First-principles data

iron on the gallium site with added hydrogen near the interface of a-HfO2 on a-InGaZnO4, 2.9 angstroms inside the InGaZnO4 (amorphous) from interface 1 / HSE06 (remark: one site in one model; this method missed its lab check) / isotropic HFCC (57Fe) of the atom with the largest spin population, charge state 0 -30.1 MHz